Computed values

hafnium silver germanide HfAgGe2 (#129), (101) surface plane, 3.6-Å-thick slab | r²SCAN | ⟨d_NN⟩ 2.600 Å | separation of the film's two opposite outermost atomic planes 2.692 Å | shortest nearest-neighbor distance 2.470 Å
Ti8CO4 (P-4m2), N substituting for O (site 2 of 3), 1 in 8 | PBEsol | DOS within ~0.4 eV of E_F 0.649 states/eV per atom
Bi2 C1 Y4 (#69) | PBEsol | average volume per atom 26 Å3/atom
MoVS4, neutral S vacancy (next to 1 Mo and 2 V) in a sheet, 36-atom cell | r2SCAN+SOC | electron work function 5.9 eV
Sr3Ag11 (C2/m), Ca substituting for Sr (16-fold site), 1 in 6 | PBEsol | substitution energy 0.0 eV
Ti6BSb2 (P-62m), Mo substituting for Ti (14-fold site), 1 in 18 | r²SCAN | DOS within ~0.4 eV of E_F 0.733 states/eV per atom
Ge5 Si1 Sn6 (#156), Ga-for-Sn substitution (site 4 of 6), sublattice concentration 1/24 | PET-MAD-S 1.6 (machine-learned potential) | substitution energy -0.2 eV
iridium boride IrB3 (#187), (11-20) surface plane, 8.7-Å-thick slab | HSE06 | DOS within ~0.2 eV of E_F 0.276 states/eV per atom
ruthenia (#12), Cl-for-O substitution (site 1 of 3), sublattice concentration 1/24 | HSE06 (remark: doubtful: the cell isn't fully relaxed) | substitution energy 1.6 eV
Hf3NbV8 intermetallic (#8), neutral vanadium vacancy defect (site 2 of 4), 36 atoms/cell | r²SCAN | DOS within ~0.4 eV of E_F 1.441 states/eV per atom
vanadium tungsten carbide VW3C4 (#42) | r2SCAN-L | calculated E_gap 0.0 eV
RuCo2Ag intermetallic (#156), (11-20) surface plane, 7.9-Å-thick slab | r²SCAN | specific surface energy 1.7 J/m²